Simulation summary

Formula; Symmetry; System; Method; Mean distance to the nearest neighbour [Å]; Distance between the film's outermost nuclei [Å]; Shortest distance between two atoms [Å]
rhombohedral ReRu; R-3m, No. 166; (11-20) face, 6.8 Å thick film; DFT (PBEsol); 2.563; 5.124; 2.520